Simulation summary

2H-WSe2 [P63/mmc] by PBE0 -> theoretical widest gap near the Fermi level 2.138 eV, theoretical gap between filled and empty levels 2.138 eV; vs experimental value: band gap = 1.2 eV (layer-type)
Al5P3As2 [Cm], neutral As vacancy (site 2 of 2), 30-atom cell by r2SCAN meta-GGA -> theoretical widest gap near the Fermi level 0.861 eV, theoretical gap between filled and empty levels 0.000 eV
alpha-quartz silica [#154], Sb-for-Si substitution (Sb_{Si}), 1 out of 9 by DFT (PBE) -> theoretical widest gap near the Fermi level 3.209 eV, theoretical gap between filled and empty levels 0.746 eV; vs experimental value: undoped SiO2 (α-quartz, P3121): band gap = 8.9 eV
Mo2SSe3 [#156] by GFN1-xTB (tight binding) (remark: doubtful: it relaxed to a cell whose proportions differ from the given one's by over 8%) -> theoretical widest gap near the Fermi level 0.801 eV, theoretical gap between filled and empty levels 0.801 eV